DFT results

- tetragonal CrWO5 (P4/n), element: Cr: PBEsol+U+V (U and V by linear response) PBEsol+U+V max. site moment 1.48 μ_B